Simulation summary

Formula & System & Method & Remark & Conduction band edge of the slab's upper half on the absolute (vacuum) scale [eV] \\
\hline
restructured, hydroxylated h-La$_2$O$_3$(0001) surface bearing OH, after OH-to-Cl exchange at 2.5 sites per nm² & surface unit cell of 1.20 nm² & HSE06//r²SCAN+rVV10 & a rebuilt layer, which a real surface needn't reach & -1.15 \\